DFT results

r²SCAN+rVV10 gives La4Se3S (Pm-3m) an atomic volume of 27.4 Å^3/atom.
r²SCAN gives Sc3TeSe2 (Immm) a K0 of 79 GPa.